Within r2SCAN+U, nickel nitrate (Ni(NO<sub>3</sub>)<sub>2</sub>) (Pa-3, cubic) is found to have a mean electron mass of 23.00 electron masses.
Mg<sub>6</sub>Pd<sub>2</sub>Ag (P-3m1, trigonal) was studied in DFT-r2SCAN, where its wavelength (dip in reflectance) equals 620 nm and its reflectance (dip in reflectance) equals 57 %.
Within DFT-r2SCAN, Rh<sub>3</sub>AuGe<sub>4</sub> (Pm, monoclinic) is found to have a states at the Fermi level per eV per atom of its element (Rh 4d) of 0.24, a states at the Fermi level per eV per atom of its element (Au 5d) of 0.058, a states at the Fermi level per eV per atom of its element (Ge 4s) of 0.027 and a states at the Fermi level per eV per atom of its element (Ge 4p) of 0.15.
BaAgAu<sub>2</sub>In (I-4m2, tetragonal) was studied in DFT-r2SCAN, where its elastic constant (C11) equals 76.2 GPa, its elastic constant (C12) equals 50.4 GPa, its elastic constant (C13) equals 57.4 GPa, its elastic constant (C33) equals 92.4 GPa, its elastic constant (C44) equals 22.8 GPa and its elastic constant (C66) equals 13.6 GPa.